Calculated properties

compound	space group	case	method	remark	formation energy relative to that of Cr's most stable site (extreme Ni-rich limit, where a native defect costs no energy) [eV]	formation energy relative to that of Cr's most stable site (extreme Al-rich limit, where a native defect costs no energy) [eV]	formation energy relative to that of Cr's most stable site (chemical potentials midway between their two extremes) [eV]
NiAl	Pm$\bar{3}$m	Cr at the Ni position	PBEsol	not checked against measurements	1.13	0.00	0.14